Calculated properties

a-SiO2 with a surface OH coverage of 4.1 per nm², reaction O-H* + Mo(NtBu)2(NMe2)2 → O-Mo(NtBu)2(NMe2)* + HNMe2 (Mo(NtBu)2(NMe2)2 = bis(tert-butylimido)bis(dimethylamido)molybdenum) at a full inhibitor layer of (dimethylamino)trimethylsilane (bound by SiMe3(NMe2) + H* → SiC3H9* + C2H7N; 2.8 per nm²), cell footprint 1.45 nm² by rev-vdW-DF2//r²SCAN+rVV10 (remark: not checked against measurements; one patch of a glass that a learned potential made; the slab has a lower form) -> transition-state energy referenced to the reactants at infinite separation 1.69 eV, activation energy E_a referenced to the adsorbed state 2.23 eV, energy of the adsorbed products relative to the separated reactants 1.70 eV, reaction energy including product desorption, relative to the separated reactants 1.22 eV
bare W(110), reaction Hf(OtBu)4 → C16H35HfO4* + H* (by C-H scission; Hf(OtBu)4 = tetrakis(tert-butoxo)hafnium) at a full inhibitor layer of bis(dimethylamino)dimethylsilane (bound by SiMe2(NMe2)2 → SiC4H12N* + C2H6N*; 1.3 per nm²), less one molecule per cell,, 1.48 nm² cell by r²SCAN+rVV10 (remark: not checked against measurements) -> transition-state energy referenced to the reactants at infinite separation -0.57 eV, ΔE_TS = E_TS(with inhibitor) − E_TS(without inhibitor), best site on each surface 2.34 eV, energy of the adsorbed products relative to the separated reactants -1.95 eV
amorphous Si3N4 with 4.3 NH2 and 4.3 NH per nm², reaction [C7H5O2]* + MoCl5 → Cl* + [C7H5O2]MoCl4 at a full inhibitor layer of benzoic acid (bound by PhCOOH + NH2* → C7H5O2* + NH3; 4.3 per nm²), 1.16 nm² cell by optB88-vdW//r²SCAN+rVV10 (remark: not checked against measurements; from a constrained structure, not a true saddle; its edge-sharing tetrahedra may be unusually reactive; one patch of a glass that a learned potential made; the slab has a lower form) -> transition-state energy referenced to the reactants at infinite separation 3.46 eV, activation energy E_a referenced to the adsorbed state 4.28 eV
amorphous HfO2 with 6.7 OH per nm², reaction Hf(NEtMe)4 → HfC12H32N4(H)* (in which the surface's O-H bond parts, with what it took from the surface in brackets; Hf(NEtMe)4 = tetrakis(ethylmethylamido)hafnium) at a full inhibitor layer of butanethiol (bound by BuSH + OH* → C4H9S* + H2O; 3.3 per nm²), less one molecule per cell,, 1.19 nm² cell by rev-vdW-DF2//r²SCAN+rVV10 (remark: not checked against measurements; from a constrained structure, not a true saddle; one patch of a glass that a learned potential made) -> transition-state energy referenced to the reactants at infinite separation -0.76 eV, activation energy E_a referenced to the adsorbed state 0.26 eV, ΔE_TS = E_TS(with inhibitor) − E_TS(without inhibitor), best site on each surface 0.47 eV
bare ruthenium(0001), reaction [C4H9S]* + TiCl4 → Cl* + [C4H9S]TiCl3 at a full inhibitor layer of butanethiol (bound by BuSH → C4H9S* + ½ H2; 5.7 per nm²), cell footprint 1.57 nm² by r²SCAN+rVV10 (remark: not checked against measurements; from a constrained structure, not a true saddle; the top may be a constrained point on the way into the layer) -> transition-state energy referenced to the reactants at infinite separation 1.76 eV
a-Al2O3 with a surface OH coverage of 7.2 per nm², reaction [CH3S]* + MoCl5 → Cl* + [CH3S]MoCl4 at a full inhibitor layer of methanethiol (bound by MeSH + OH* → CH3S* + H2O; 4.5 per nm²), cell footprint 1.11 nm² by optB88-vdW//r²SCAN+rVV10 (remark: not checked against measurements; from a constrained structure, not a true saddle; one patch of a glass that a learned potential made; the products lie above the transition state; the slab has a lower form) -> transition-state energy referenced to the reactants at infinite separation -1.38 eV